Simulation summary

* low-density non-crystalline InGaZnO$_4$ (mass density 5.53 g/cm³), O atom (bonded to 1 In, 1 Ga and 1 Zn; 3.11 Å from the defect) at an O vacancy holding two H (charge 0; as two H on metals; the missing O was bonded to 1 In and 2 Ga; nearest metals Ga at 1.6 Å, In at 2.2 Å, Ga at 2.5 Å, Zn at 2.9 Å and Ga at 3.6 Å): HSE06 on r2SCAN geometries (remark: such values missed their lab check; a learned potential made the glass) quadrupole coupling C_Q of ¹⁷O -4.40 MHz